tetragonal VCu2NaSe4 [No. 111] was studied in DFT (LDA) (remark: doubtful: it includes the strain energy of another functional's geometry), where its enthalpy of formation equals -0.5 eV/atom.
Within PET-MAD-S 1.6 (machine-learned potential), monoclinic Li2Ge2S3 [No. 12] is found to have an enthalpy of formation of -0.8 eV/atom.
SnC6Si [Amm2] was studied in DFT-PBEsol, where its enthalpy of formation equals 0.8 eV/atom.
Within DFT-r2SCAN, trigonal In2CN2O2 [No. 164] is found to have an enthalpy of formation of -0.9 eV/atom.